{"compound": "Ta2N", "space_group": "P-31m", "system": "As substituting for N (site 2 of 2), 1 in 9", "method": "HISS", "DOS within ~0.4 eV of E_F [states/eV per atom]": 0.284}